Relaxed structures from a DFT study of interstitial Zn in Bi3SbTe6 (R-3m)

They can include metastable forms and reference structures, such as a clean host or a free molecule. Learned potentials proposed many of the starting structures, and made any amorphous part.

A periodic cell (18 Bi, 6 Sb, 36 Te and 1 Zn atoms), relaxed in DD-RSH-CAM:
61
Lattice="-4.3691 -2.5225 -10.4233 8.7383 5.045 -10.4233 0 -15.1351 0" pbc="T T T"
Sb 4.363 -7.531 -18.912
Bi 4.417 0.04 -18.894
Te 4.386 -9.938 -17.186
Te 2.248 -6.343 -17.177
Te 4.355 -2.474 -17.111
Te 2.595 -13.6 -17.023
Te 2.236 -8.781 -14.256
Te 0.007 -5.105 -14.253
Te 2.11 -1.211 -14.252
Te 6.593 -1.192 -14.268
Te -0.022 -12.652 -14.249
Te 4.443 -12.535 -14.237
Te 6.515 -8.766 -14.24
Te 4.365 -5.075 -14.234
Sb -0.032 -15.121 -12.581
Bi 2.198 -11.322 -12.557
Sb 4.381 -7.516 -12.578
Bi 4.377 0.044 -12.564
Bi -2.208 -11.312 -12.519
Bi 6.597 -11.295 -12.499
Bi 0.025 -7.541 -12.494
Bi -2.139 -3.78 -12.525
Bi 2.179 -3.775 -12.521
Bi 6.558 -3.727 -12.493
Te -2.196 -13.847 -10.507
Te 2.195 -13.836 -10.475
Te -0.01 -10.102 -10.481
Te 4.376 -10.067 -10.456
Te -2.174 -6.299 -10.527
Te 2.203 -6.275 -10.518
Te 6.537 -6.247 -10.526
Te -0.015 -2.494 -10.508
Te 4.325 -2.474 -10.479
Te 6.55 1.3 -10.462
Zn 4.371 -12.599 -9.395
Bi -2.227 -8.787 -8.45
Bi 6.582 -8.754 -8.47
Bi 4.356 -5.051 -8.451
Sb -0.005 -5.024 -8.493
Bi -2.157 -16.344 -8.444
Bi -0.052 -12.594 -8.441
Bi 2.146 -8.77 -8.449
Bi 2.143 -1.269 -8.435
Bi 6.554 -1.276 -8.448
Te -2.285 -11.337 -6.754
Te -0.031 -7.446 -6.752
Te -2.076 -3.792 -6.763
Te 2.114 -3.832 -6.756
Sb 4.39 -12.569 -6.737
Te 4.376 -7.546 -6.687
Te 0.008 -15.095 -6.645
Te 1.823 -11.129 -6.56
Te 4.35 -0.381 -6.558
Te 2.21 -13.822 -3.817
Te -0.074 -10.004 -3.831
Te 2.134 -6.247 -3.815
Te 0.005 -2.535 -3.822
Sb 0.026 -5.013 -2.171
Bi -0.003 -12.523 -2.105
Te 0.046 -15.073 -0.056
Te 0.006 -7.514 -0.095

A periodic cell (18 Bi, 6 Sb, 36 Te and 1 Zn atoms, charge +2), relaxed in HSE06:
61
Lattice="-4.3691 -2.5225 -10.4233 8.7383 5.045 -10.4233 0 -15.1351 0" pbc="T T T"
Te 4.353 -5.063 -20.811
Sb 4.349 -7.403 -19.049
Bi 4.363 -0.05 -18.883
Te 2.175 1.256 -17.174
Te 4.373 -10.056 -17.15
Te 2.274 -6.33 -17.139
Te 4.34 -2.504 -17.051
Zn 4.381 2.526 -16.405
Te 2.248 -8.801 -14.157
Te 6.509 -8.795 -14.153
Te 4.371 -5.116 -14.174
Te 0.006 -5.038 -14.228
Te 6.605 -1.216 -14.159
Te -0.003 -12.677 -14.134
Te 2.126 -1.231 -14.137
Te 4.358 -12.616 -13.834
Sb 4.433 -7.582 -12.559
Sb -0.036 -0.021 -12.55
Bi -2.2 -11.344 -12.481
Bi 0.006 -7.539 -12.486
Bi 2.182 -3.799 -12.483
Bi 6.585 -3.789 -12.488
Bi -2.122 -3.794 -12.448
Bi 2.076 -11.263 -12.341
Bi 6.652 -11.291 -12.323
Bi 4.387 -0.137 -12.343
Te -2.167 -6.312 -10.452
Te 6.558 -6.288 -10.453
Te -2.19 -13.852 -10.433
Te -0.051 -10.06 -10.405
Te 4.364 -10.091 -10.424
Te 2.161 -6.309 -10.389
Te 4.37 -2.581 -10.406
Te -4.33 -2.5 -10.42
Te 0.016 -2.536 -10.433
Te 2.186 1.262 -10.36
Te 6.547 1.258 -10.424
Sb 0.137 -5.144 -8.631
Sb 4.189 2.42 -8.596
Bi 6.508 -8.809 -8.459
Bi -2.128 -16.362 -8.427
Bi -0.058 -12.603 -8.344
Bi 2.172 -8.875 -8.347
Bi -2.211 -8.783 -8.32
Bi 4.396 -5.09 -8.322
Bi 2.163 -1.317 -8.343
Bi 6.507 -1.25 -8.345
Te -2.297 -11.361 -6.727
Te 2.234 -11.427 -6.708
Te 0.026 -7.477 -6.719
Te 2.121 -3.88 -6.726
Te -2.15 -3.797 -6.732
Te 4.326 0.083 -6.707
Te -0.003 -15.135 -6.629
Te 4.369 -7.601 -6.63
Te 0.011 -10.089 -3.805
Te 2.25 1.3 -3.75
Te 2.119 -6.267 -3.75
Te 0.001 -2.575 -3.729
Sb 0.015 -4.982 -2.135
Bi 0.024 -12.553 -2.025

A periodic cell (18 Bi, 6 Sb, 36 Te and 1 Zn atoms, charge +1, atomic moments summing to 0.6 μB), relaxed in HSE06:
61
Lattice="-4.3691 -2.5225 -10.4233 8.7383 5.045 -10.4233 0 -15.1351 0" pbc="T T T"
Sb 4.353 -7.538 -18.918
Bi 4.402 0.027 -18.858
Te 4.378 -9.954 -17.196
Te 2.251 -6.325 -17.211
Te 4.37 -2.491 -17.134
Te 2.431 -13.699 -16.943
Te -0.028 -12.648 -14.22
Te 4.422 -12.549 -14.244
Te 2.234 -8.757 -14.219
Te 6.523 -8.746 -14.218
Te 0.01 -5.06 -14.205
Te 4.368 -5.06 -14.2
Te 2.117 -1.215 -14.22
Te 6.61 -1.203 -14.224
Sb -0.023 -15.117 -12.588
Bi 2.194 -11.31 -12.568
Sb 4.389 -7.497 -12.598
Bi 4.382 0.037 -12.567
Bi -2.2 -11.319 -12.486
Bi 6.61 -11.286 -12.531
Bi 0.024 -7.532 -12.467
Bi -2.14 -3.77 -12.487
Bi 2.178 -3.761 -12.486
Bi 6.568 -3.73 -12.467
Te 2.163 -13.854 -10.511
Te -2.176 -13.841 -10.475
Te 0.005 -10.093 -10.467
Te 4.376 -10.033 -10.5
Te -2.195 -6.282 -10.485
Te 2.195 -6.291 -10.478
Te 6.542 -6.277 -10.483
Te 0.002 -2.482 -10.474
Te 4.341 -2.468 -10.464
Te 6.578 1.286 -10.499
Zn 4.369 -12.58 -9.764
Bi -2.212 -8.799 -8.456
Sb -0.013 -5.021 -8.495
Bi 4.354 -5.036 -8.455
Bi -2.179 -16.359 -8.444
Bi -0.051 -12.6 -8.418
Bi 2.156 -8.775 -8.441
Bi 6.565 -8.763 -8.433
Bi 2.14 -1.262 -8.417
Bi 6.559 -1.266 -8.439
Sb 4.356 -12.589 -7.165
Te -2.278 -11.351 -6.773
Te -0.011 -7.45 -6.789
Te -2.094 -3.795 -6.772
Te 2.111 -3.816 -6.777
Te -0.016 -15.11 -6.672
Te 4.366 -7.531 -6.71
Te 1.939 -11.192 -6.496
Te 4.358 -0.248 -6.498
Te 2.219 -13.817 -3.78
Te -0.036 -10.03 -3.782
Te 2.141 -6.25 -3.771
Te 0.025 -2.543 -3.795
Sb 0.04 -5.014 -2.175
Bi 0.004 -12.532 -2.061
Te -0.012 -7.518 -0.056
Te 0.019 -15.092 -0.041

A periodic cell (18 Bi, 6 Sb, 36 Te and 1 Zn atoms), relaxed in HSE06:
61
Lattice="-4.3691 -2.5225 -10.4233 8.7383 5.045 -10.4233 0 -15.1351 0" pbc="T T T"
Sb 4.357 -7.534 -18.925
Bi 4.413 0.047 -18.903
Te 4.392 -9.929 -17.224
Te 2.259 -6.346 -17.214
Te 4.351 -2.478 -17.157
Te 2.58 -13.61 -17.046
Te -0.022 -12.658 -14.216
Te 4.438 -12.539 -14.205
Te 2.253 -8.773 -14.217
Te 6.502 -8.763 -14.208
Te 0.013 -5.094 -14.217
Te 4.364 -5.092 -14.201
Te 2.105 -1.208 -14.217
Te 6.607 -1.182 -14.228
Sb -0.024 -15.116 -12.574
Sb 4.387 -7.515 -12.566
Bi -2.203 -11.305 -12.498
Bi 2.195 -11.321 -12.538
Bi 6.594 -11.296 -12.486
Bi 0.021 -7.538 -12.48
Bi -2.142 -3.78 -12.507
Bi 2.187 -3.773 -12.501
Bi 6.56 -3.731 -12.479
Bi 4.376 0.041 -12.544
Te -2.192 -13.845 -10.506
Te 2.209 -13.83 -10.462
Te -0.01 -10.099 -10.479
Te -2.177 -6.297 -10.528
Te 2.202 -6.279 -10.518
Te 6.54 -6.249 -10.528
Te -0.012 -2.494 -10.509
Te 4.327 -2.475 -10.48
Te 6.532 1.307 -10.453
Te 4.371 -10.083 -10.449
Zn 4.368 -12.594 -9.396
Bi -2.161 -16.349 -8.467
Bi -0.043 -12.584 -8.452
Bi -2.226 -8.787 -8.466
Bi 2.139 -8.779 -8.461
Bi 6.586 -8.762 -8.48
Sb -0.01 -5.024 -8.504
Bi 4.357 -5.049 -8.468
Bi 6.543 -1.278 -8.459
Bi 2.156 -1.269 -8.447
Sb 4.386 -12.571 -6.77
Te -2.299 -11.347 -6.796
Te -0.026 -7.434 -6.791
Te -2.066 -3.795 -6.8
Te 2.099 -3.838 -6.795
Te 0.003 -15.1 -6.699
Te 4.369 -7.548 -6.736
Te 1.838 -11.133 -6.586
Te 4.351 -0.367 -6.586
Te 2.232 -13.814 -3.783
Te -0.063 -10.006 -3.793
Te 2.113 -6.239 -3.782
Te 0.002 -2.549 -3.791
Sb 0.026 -5.008 -2.157
Bi -0.002 -12.528 -2.085
Te 0.044 -15.076 -0.057
Te 0.003 -7.514 -0.095

A periodic cell (18 Bi, 6 Sb and 36 Te atoms), relaxed in DD-RSH-CAM:
60
Lattice="-4.3691 -2.5225 -10.4233 8.7383 5.045 -10.4233 0 -15.1351 0" pbc="T T T"
Sb 4.354 -7.576 -18.836
Bi 4.354 -0.027 -18.816
Te 4.37 -10 -17.13
Te 2.262 -6.351 -17.13
Te 2.107 1.216 -17.132
Te 4.359 -2.528 -17.047
Te 0.01 -5.04 -14.223
Te 4.379 2.528 -14.223
Te 0 -12.702 -14.139
Te 2.263 -8.783 -14.138
Te 6.476 -8.784 -14.139
Te 4.369 -5.135 -14.139
Te 2.107 -1.216 -14.14
Te 6.632 -1.216 -14.137
Bi -2.187 -11.353 -12.453
Bi 2.215 -11.351 -12.454
Bi 0.015 -7.541 -12.454
Bi -2.155 -3.784 -12.455
Bi 2.182 -3.785 -12.454
Bi 6.584 -3.784 -12.454
Bi 4.384 0.026 -12.454
Bi 6.551 3.783 -12.453
Sb 4.384 -7.558 -12.433
Sb 0.016 0.009 -12.434
Te -2.184 -13.874 -10.423
Te 0 -10.09 -10.423
Te 4.369 -10.089 -10.423
Te -2.185 -6.306 -10.423
Te 2.185 -6.306 -10.423
Te 6.554 -6.306 -10.423
Te 0 -2.523 -10.424
Te 4.369 -2.522 -10.424
Te 2.185 1.261 -10.423
Te 6.553 1.261 -10.423
Bi -0.015 -12.639 -8.392
Bi -2.215 -8.829 -8.392
Bi 2.187 -8.828 -8.393
Bi 6.524 -8.828 -8.392
Sb -0.015 -5.054 -8.414
Bi 4.354 -5.071 -8.392
Bi -2.182 -1.26 -8.393
Bi 2.154 -1.261 -8.392
Bi 6.556 -1.26 -8.393
Sb 4.354 2.514 -8.412
Te -2.263 -11.396 -6.709
Te 2.262 -11.396 -6.707
Te 0 -7.478 -6.707
Te -2.107 -3.829 -6.708
Te 2.106 -3.829 -6.709
Te 4.369 0.09 -6.707
Te 4.359 -7.573 -6.624
Te -0.01 -0.006 -6.624
Te 0.01 -10.085 -3.8
Te 2.108 -6.262 -3.716
Te -0.001 -2.612 -3.716
Te 2.263 1.307 -3.714
Bi 0.015 -12.586 -2.031
Sb 0.016 -5.036 -2.01
Te 0 -7.568 0
Te 0 0 0

A periodic cell (18 Bi, 6 Sb, 36 Te and 1 Zn atoms, charge +2), relaxed in DD-RSH-CAM with forces of up to 0.21 eV/Å left:
61
Lattice="-4.3691 -2.5225 -10.4233 8.7383 5.045 -10.4233 0 -15.1351 0" pbc="T T T"
Te 4.356 -5.053 -20.805
Sb 4.352 -7.397 -19.058
Bi 4.363 -0.06 -18.881
Te 4.372 -10.023 -17.157
Te 2.137 1.235 -17.19
Te 2.289 -6.337 -17.133
Te 4.339 -2.501 -17.026
Zn 4.358 -12.612 -16.466
Te 2.261 -8.805 -14.168
Te 6.504 -8.799 -14.161
Te 4.377 -5.124 -14.18
Te 0.009 -5.038 -14.242
Te 6.613 -1.206 -14.169
Te -0.005 -12.687 -14.144
Te 2.117 -1.228 -14.145
Te 4.361 2.518 -13.841
Sb 4.439 -7.584 -12.581
Sb -0.041 -0.024 -12.577
Bi -2.201 -11.346 -12.477
Bi 0.016 -7.537 -12.483
Bi 2.181 -3.8 -12.477
Bi 6.589 -3.784 -12.484
Bi -2.117 -3.797 -12.445
Bi 2.085 -11.272 -12.336
Bi 4.387 -0.125 -12.338
Bi 6.646 3.837 -12.313
Te -2.161 -6.315 -10.451
Te 6.559 -6.28 -10.452
Te -2.187 -13.846 -10.435
Te -0.054 -10.057 -10.393
Te 4.356 -10.092 -10.422
Te 2.17 -6.312 -10.382
Te 4.371 -2.585 -10.394
Te -4.325 -2.496 -10.407
Te 0.022 -2.539 -10.435
Te 2.172 1.254 -10.356
Te 6.544 1.252 -10.423
Sb 0.137 -5.144 -8.635
Sb 4.177 2.412 -8.607
Bi 6.498 -8.802 -8.459
Bi -2.122 -1.224 -8.418
Bi -0.059 -12.605 -8.334
Bi 2.172 -8.872 -8.335
Bi -2.213 -8.781 -8.31
Bi 4.397 -5.092 -8.311
Bi 2.161 -1.316 -8.334
Bi 6.511 -1.249 -8.336
Te -2.307 -11.365 -6.717
Te 2.245 -11.435 -6.7
Te 0.025 -7.46 -6.71
Te 2.111 -3.883 -6.718
Te -2.13 -3.811 -6.732
Te 4.327 0.096 -6.701
Te 4.372 -7.603 -6.603
Te -0.001 0 -6.602
Te 0.011 -10.087 -3.819
Te 2.12 -6.26 -3.758
Te 2.25 1.299 -3.761
Te -0.001 -2.582 -3.739
Sb 0.02 -4.977 -2.159
Bi 0.023 -12.547 -2.02

A periodic cell (18 Bi, 6 Sb, 36 Te and 1 Zn atoms, charge +1, atomic moments summing to 0.7 μB), relaxed in DD-RSH-CAM with forces of up to 0.12 eV/Å left:
61
Lattice="-4.3691 -2.5225 -10.4233 8.7383 5.045 -10.4233 0 -15.1351 0" pbc="T T T"
Sb 4.355 -7.534 -18.918
Bi 4.403 0.029 -18.857
Te 4.378 -9.935 -17.191
Te 2.271 -6.325 -17.199
Te 4.374 -2.488 -17.115
Te 2.428 -13.7 -16.927
Te 4.429 -12.545 -14.262
Te -0.034 -12.655 -14.232
Te 2.25 -8.746 -14.23
Te 6.504 -8.736 -14.222
Te 0.012 -5.064 -14.211
Te 4.369 -5.076 -14.203
Te 2.102 -1.217 -14.234
Te 6.628 -1.196 -14.235
Sb -0.04 -15.123 -12.631
Bi 2.194 -11.308 -12.57
Sb 4.392 -7.496 -12.606
Bi 4.383 0.035 -12.575
Bi -2.195 -11.314 -12.483
Bi 6.611 -11.286 -12.52
Bi 0.028 -7.532 -12.461
Bi -2.142 -3.771 -12.483
Bi 2.18 -3.759 -12.481
Bi 6.569 -3.726 -12.46
Te 2.108 -13.887 -10.545
Te -2.176 -13.836 -10.474
Te 0.009 -10.091 -10.463
Te 4.374 -10.048 -10.502
Te -2.189 -6.278 -10.481
Te 2.194 -6.287 -10.474
Te 6.546 -6.272 -10.479
Te 0.006 -2.481 -10.472
Te 4.343 -2.462 -10.461
Te 6.589 1.277 -10.513
Zn 4.315 2.489 -9.762
Bi -2.205 -8.792 -8.451
Sb -0.009 -5.02 -8.495
Bi 4.362 -5.03 -8.451
Bi -2.179 -16.358 -8.445
Bi -0.052 -12.595 -8.412
Bi 2.163 -8.771 -8.441
Bi 6.564 -8.763 -8.434
Bi 2.141 -1.262 -8.409
Bi 6.565 -1.261 -8.438
Sb 4.356 -12.588 -7.151
Te -2.289 -11.352 -6.763
Te -0.001 -7.432 -6.777
Te -2.077 -3.802 -6.767
Te 2.103 -3.823 -6.764
Te -0.019 -15.109 -6.658
Te 4.37 -7.528 -6.692
Te 1.955 -11.196 -6.485
Te 4.36 -0.228 -6.483
Te 2.209 -13.822 -3.8
Te -0.04 -10.02 -3.788
Te 2.135 -6.243 -3.786
Te 0.027 -2.56 -3.801
Sb 0.05 -5.014 -2.194
Bi 0.001 -12.528 -2.06
Te -0.008 -7.516 -0.051
Te 0.021 -15.088 -0.039

A periodic cell (18 Bi, 6 Sb, 36 Te and 1 Zn atoms), relaxed in DD-RSH-CAM with forces of up to 0.28 eV/Å left:
61
Lattice="-4.3691 -2.5225 -10.4233 8.7383 5.045 -10.4233 0 -15.1351 0" pbc="T T T"
Sb 4.349 -7.534 -18.923
Bi 4.419 0.041 -18.896
Te 4.386 -9.914 -17.216
Te 2.259 -6.353 -17.203
Te 4.347 -2.484 -17.132
Te 2.583 -13.608 -17.027
Te -0.025 -12.67 -14.214
Te 4.44 -12.538 -14.222
Te 2.255 -8.77 -14.233
Te 6.49 -8.757 -14.224
Te 0.005 -5.093 -14.235
Te 4.354 -5.094 -14.221
Te 2.09 -1.202 -14.216
Te 6.612 -1.181 -14.24
Sb -0.024 -15.113 -12.578
Sb 4.384 -7.504 -12.603
Bi -2.212 -11.311 -12.498
Bi 2.2 -11.321 -12.531
Bi 6.59 -11.296 -12.491
Bi 0.018 -7.537 -12.483
Bi -2.145 -3.784 -12.503
Bi 2.176 -3.775 -12.498
Bi 6.558 -3.732 -12.482
Bi 4.373 0.047 -12.537
Te -2.202 -13.845 -10.501
Te 2.236 -13.814 -10.453
Te -0.014 -10.102 -10.479
Te 4.376 -10.056 -10.467
Te -2.179 -6.3 -10.528
Te 2.196 -6.284 -10.517
Te 6.531 -6.251 -10.528
Te -0.016 -2.5 -10.502
Te 4.322 -2.477 -10.479
Te 6.577 1.287 -10.48
Zn 4.471 2.579 -9.375
Bi -2.164 -16.349 -8.466
Bi -0.04 -12.593 -8.452
Bi -2.235 -8.789 -8.464
Bi 2.135 -8.781 -8.455
Bi 6.58 -8.755 -8.475
Bi 4.347 -5.057 -8.465
Sb -0.013 -5.027 -8.502
Bi 2.151 -1.257 -8.451
Bi 6.541 -1.281 -8.452
Sb 4.397 -12.566 -6.752
Te -2.311 -11.356 -6.794
Te -0.031 -7.428 -6.783
Te -2.054 -3.803 -6.792
Te 2.084 -3.841 -6.793
Te 0 -15.101 -6.679
Te 4.361 -7.553 -6.71
Te 1.85 -11.148 -6.576
Te 4.347 -0.348 -6.57
Te 2.238 -13.808 -3.777
Te -0.071 -10.008 -3.811
Te 2.113 -6.248 -3.809
Te 0.003 -2.563 -3.805
Sb 0.039 -5.017 -2.193
Bi -0.011 -12.525 -2.081
Te -0.004 -7.516 -0.094
Te 0.038 -15.078 -0.05

A periodic cell (18 Bi, 6 Sb, 36 Te and 1 Zn atoms, charge +1, atomic moments summing to 0.6 μB), relaxed in r2SCAN+rVV10:
61
Lattice="-4.3691 -2.5225 -10.4233 8.7383 5.045 -10.4233 0 -15.1351 0" pbc="T T T"
Sb 4.362 -7.545 -18.919
Bi 4.322 0.017 -18.83
Te 2.098 -13.865 -17.162
Te 4.369 -9.974 -17.167
Te 2.28 -6.314 -17.161
Te 4.359 -2.499 -17.07
Te 2.237 -8.78 -14.261
Te 4.399 -5.065 -14.256
Te 0.068 -4.973 -14.274
Te 2.15 -1.176 -14.252
Te -0.011 -12.63 -14.236
Te 4.309 -12.539 -14.227
Te 6.503 -8.779 -14.24
Te 6.585 -1.215 -14.231
Sb 0.01 -15.073 -12.59
Bi 0.008 -7.542 -12.582
Sb 4.398 -7.535 -12.593
Bi -2.187 -3.739 -12.582
Bi -2.188 -11.334 -12.496
Bi 2.171 -11.296 -12.474
Bi 6.539 -11.313 -12.498
Bi 6.587 -3.769 -12.494
Bi 2.258 -3.709 -12.54
Bi 4.37 0.07 -12.496
Te -2.175 -13.862 -10.477
Te 2.172 -13.846 -10.482
Te -0.029 -10.034 -10.461
Te 4.353 -10.036 -10.479
Te -2.203 -6.284 -10.509
Te 2.201 -6.277 -10.498
Te 6.542 -6.282 -10.484
Te 0.006 -2.473 -10.498
Te 4.389 -2.479 -10.457
Te 6.565 1.294 -10.474
Zn -0.004 -5.012 -9.781
Sb 4.356 -12.578 -8.494
Bi -2.209 -16.339 -8.431
Bi -0.007 -12.595 -8.441
Bi -2.22 -8.832 -8.406
Bi 2.193 -8.828 -8.43
Bi 6.537 -8.791 -8.443
Bi 4.407 -5.018 -8.426
Bi 2.2 -1.192 -8.424
Bi 6.558 -1.225 -8.432
Sb -0.007 -5.019 -7.183
Te 0 -15.1 -6.673
Te -2.254 -11.383 -6.732
Te 2.256 -11.359 -6.741
Te 4.373 -7.536 -6.672
Te 4.381 0.138 -6.735
Te -0.009 -7.821 -6.492
Te -2.434 -3.615 -6.495
Te 2.449 -3.598 -6.499
Te 2.226 -13.804 -3.838
Te 0.004 -10.128 -3.801
Te 2.118 -6.277 -3.824
Te -0.034 -2.546 -3.826
Sb -0.022 -5.024 -2.162
Bi 0.014 -12.603 -2.052
Te 0.007 -7.525 -0.05
Te 0.006 -0.004 -0.037
